Calculated properties

We ran DFT-HSE06 on SrGeTeO₆ in P312 and found that its calculated band gap is 5.2 eV.
We ran r²SCAN+rVV10 on MgSeO₃ (magnesium selenite) in Pnma and found that its shear modulus is 65 GPa and its Young's modulus is 160 GPa.
We ran HSEsol on K₈NaAg₇Bi₈Cl₄₀ in C2 and found that its volume is 31 Å³/atom.
We ran r²SCAN+rVV10 on a neutral Ag vacancy in Ag2GeSeS2 in Imm2 (Ag-rich) and found that its formation energy is 0.3 eV.
We ran DD-RSH-CAM with spin-orbit coupling on ordered Mg₀.₂₅Cd₀.₇₅Te in Amm2 and found that its calculated band gap is 2.1 eV.
We ran DFT-r2SCAN on a (101̄2)-oriented surface of hafnium zirconium nitride HfZr₂N₃ in P3̄m1 and found that its surface energy is 1.6 J/m2.
We ran r²SCAN+rVV10 on a (001)-oriented surface of TiS₃ (titanium trisulfide) in P2₁/m and found that its semilocal electron affinity is 5.14 eV and its semilocal ionisation energy is 5.63 eV.
We ran r²SCAN+rVV10 on Cu₂MgGeSe₄ in I4̄ and found that its shear modulus is 25 GPa and its Young's modulus is 66 GPa.